Simulation summary

Ga3AlN4 in P-43m by r2SCAN meta-GGA => slope of E_g(T) at T = 300 K -0.40 meV/K, zero-point renormalization of the band gap -287 meV, E_g(300 K) − E_g(static lattice) -347 meV, change in band gap from 0 to 300 K -60 meV, average electronic dielectric constant 5.10
orthorhombic HZO in Cmmm by r2SCAN meta-GGA => slope of E_g(T) at T = 300 K -0.51 meV/K, zero-point renormalization of the band gap -537 meV, E_g(300 K) − E_g(static lattice) -608 meV, change in band gap from 0 to 300 K -71 meV, average electronic dielectric constant 4.50
CaMg2As2 in P-3m1 by r2SCAN meta-GGA => slope of E_g(T) at T = 300 K -0.17 meV/K, zero-point renormalization of the band gap -64 meV, E_g(300 K) − E_g(static lattice) -91 meV, change in band gap from 0 to 300 K -27 meV, average electronic dielectric constant 7.70
monoclinic Cu2CdGeTeS3 in Cm by r2SCAN meta-GGA => constant-volume temperature coefficient of the bandgap at 300 K -0.15 meV/K, electron-phonon zero-point renormalization of the band gap (fixed lattice) -42 meV, phonon-induced band gap shift at 300 K (fixed lattice, including zero-point motion) -68 meV
FeSi-type RuSi in P213 by r2SCAN meta-GGA => lattice dilation term of the bandgap temperature coefficient at 300 K -0.01 meV/K, thermal-expansion term of the zero-point band-gap renormalisation -2 meV, ΔE_g(300 K) from thermal expansion (incl. zero-point) -4 meV
rhombohedral barium titanate by r2SCAN meta-GGA => constant-volume temperature coefficient of the bandgap at 300 K -0.51 meV/K, electron-phonon zero-point renormalization of the band gap (fixed lattice) -462 meV, phonon-induced band gap shift at 300 K (fixed lattice, including zero-point motion) -545 meV
chalcopyrite ZnGeAs2 in I-42d by r2SCAN meta-GGA => slope of E_g(T) at T = 300 K -0.33 meV/K, zero-point renormalization of the band gap -53 meV, E_g(300 K) − E_g(static lattice) -121 meV, change in band gap from 0 to 300 K -68 meV, average electronic dielectric constant 13.60
triclinic BaSi7P10 in P1 by r2SCAN meta-GGA => lattice dilation term of the bandgap temperature coefficient at 300 K 0.05 meV/K, thermal-expansion term of the zero-point band-gap renormalisation 14 meV, ΔE_g(300 K) from thermal expansion (incl. zero-point) 24 meV
tetragonal AgZn2AlS4 in I-42m by r2SCAN meta-GGA => lattice dilation term of the bandgap temperature coefficient at 300 K -0.08 meV/K, thermal-expansion term of the zero-point band-gap renormalisation -24 meV, ΔE_g(300 K) from thermal expansion (incl. zero-point) -34 meV
spinel MgSc2Te4 by r2SCAN meta-GGA => lattice dilation term of the bandgap temperature coefficient at 300 K 0.04 meV/K, thermal-expansion term of the zero-point band-gap renormalisation 7 meV, ΔE_g(300 K) from thermal expansion (incl. zero-point) 15 meV
trigonal Mg3Nb6O11 in P-3m1 by r2SCAN meta-GGA (remark: By 300 K the gap moves by over half of itself, which is too much for a theory of second order) => slope of E_g(T) at T = 300 K -0.22 meV/K, zero-point renormalization of the band gap -210 meV, E_g(300 K) − E_g(static lattice) -239 meV, change in band gap from 0 to 300 K -29 meV, average electronic dielectric constant 6.80
cubic antiperovskite Ca3BiN by r2SCAN meta-GGA => constant-volume temperature coefficient of the bandgap at 300 K 0.04 meV/K, electron-phonon zero-point renormalization of the band gap (fixed lattice) -38 meV, phonon-induced band gap shift at 300 K (fixed lattice, including zero-point motion) -22 meV
triclinic Ag3Cu3P2S8 in P1 by r2SCAN meta-GGA => lattice dilation term of the bandgap temperature coefficient at 300 K -0.10 meV/K, thermal-expansion term of the zero-point band-gap renormalisation -25 meV, ΔE_g(300 K) from thermal expansion (incl. zero-point) -43 meV
trigonal silicon carbide in P3m1 by r2SCAN meta-GGA => constant-volume temperature coefficient of the bandgap at 300 K -0.20 meV/K, electron-phonon zero-point renormalization of the band gap (fixed lattice) -194 meV, phonon-induced band gap shift at 300 K (fixed lattice, including zero-point motion) -221 meV
tetragonal Cs2PdI2Cl4 in I4/mmm by r2SCAN meta-GGA => slope of E_g(T) at T = 300 K -0.31 meV/K, zero-point renormalization of the band gap -78 meV, E_g(300 K) − E_g(static lattice) -139 meV, change in band gap from 0 to 300 K -61 meV, average electronic dielectric constant 7.60
tetragonal MgCdSe2 in P-4m2 by r2SCAN meta-GGA => slope of E_g(T) at T = 300 K -0.60 meV/K, zero-point renormalization of the band gap -102 meV, E_g(300 K) − E_g(static lattice) -232 meV, change in band gap from 0 to 300 K -130 meV, average electronic dielectric constant 5.20